PbCl2, 2D slab, +1% uniaxial strain along a shortest lattice vector, other dimensions held; GGA-PBEsol; E_strained − E_unstrained: 0.164 meV/atom; uniaxial stress (tension positive): 0.102 N/m
monoclinic AuInS3 (space group Cc); GGA-PBEsol; theoretical band-gap energy: 1.17 eV
PbSb2Te4, sheet; GGA-PBEsol; E_vac − E_VBM: 5.07 eV
tetragonal CaF2 (space group P42/mnm); PBE+D4; relative energy (fluorite-type polymorph taken as zero): 67.73 meV/atom
monoclinic TaTi7SiC3 (space group Cm); GGA-PBE; DOS within ~0.4 eV of E_F: 0.701 states/eV per atom
NiO2, 2D slab, +3% biaxial strain in its plane; PW91; E_vac − E_VBM: 8.08 eV
InAsS4, sheet; PBE+D3 (remark: doubtful: the average over energy may be far from the value at the Fermi level itself, and can even change the other way); DOS within ~0.2 eV of E_F: 0.372 states/eV per atom
monoclinic PbTe3S (space group Cm); rev-vdW-DF2; average volume per atom: 31.7 Å3/atom
orthorhombic AlGa3P3Sb (space group Pmm2); DFT-LDA (remark: without LO-TO splitting); maximum zone-center phonon frequency (no LO-TO splitting): 420 1/cm
hexagonal WNbS4 (space group P-6m2), -1% uniaxial strain along [11-20]; PBE+D3(BJ); DOS within ~0.2 eV of E_F: 0.418 states/eV per atom; E_strained − E_unstrained: 1.160 meV/atom; σ (uniaxial, tension positive): -2.008 GPa
trigonal PbGe2Te3 (space group P-3m1); GGA-PBE; electron effective mass: 0.10 m₀
trigonal Ga2PAs (space group P3m1); PET-OMAD-S (machine-learned potential); average volume per atom: 21.4 Å3/atom
tetragonal Co2FeMn (space group P4/mmm); MEAM (force field); B_0: 194 GPa
rhombohedral HgPb3Te4 (space group R3m); GGA-PBEsol; direction-averaged hole mass m_h (harmonic mean): 0.402 m₀
GaN, +2% biaxial strain in the (0001) plane; GFN1-xTB (tight binding); E_strained − E_unstrained: 6.670 meV/atom; mean in-plane normal stress in the tension-positive convention: 3.982 GPa
L12 TiAl3 (space group Pm-3m); GGA-PBEsol; average volume per atom: 15.4 Å3/atom
CoNiRuAl (space group I-4m2); GGA-PBEsol; magnetization M: 0.59 Bohr magnetons per atom
rutile-type WO2; r²SCAN; density: 10.78 g/cm^3; average nearest-neighbor distance: 1.971 Å; unit-cell parameter a: 4.983 Å; c lattice constant: 2.678 Å; ⟨d_NN⟩ (W site, 6-fold coordination): 2.024 Å; vs measured: WO2 (P21/c): density = 10.8 g/cm³
W3MoSe12 (space group P4/mmm); LAK (remark: doubtful: it includes the strain energy of another functional's geometry); heat of formation: 0.33 eV per atom
Pb2HfTiO6 (space group Fm-3m), +1.2% uniaxial strain along [110]; mBJ; theoretical band-gap energy: 3.09 eV
hexagonal VBiC2 (space group P63mc), -2.4% biaxial strain in the (0001) plane; DFT-LDA; E_strained − E_unstrained: 19.83 meV/atom; mean in-plane normal stress in the tension-positive convention: -8.238 GPa
orthorhombic Ge2SSe (space group Pmn21), at 3 GPa; rVV10; frequency of the lowest Γ-point optical mode (negative values denote imaginary frequencies): 40.56 1/cm
AuBe5-type Cu5Lu, -2% biaxial strain in the (001) plane; GGA-PBE; DOS within ~0.2 eV of E_F: 0.509 states/eV per atom
CsSnI2Br (space group Imma), C2/m order; GGA-PBE; polycrystalline shear wave velocity: 1.414 km s⁻¹; Debye temperature from elastic wave velocities: 129.6 K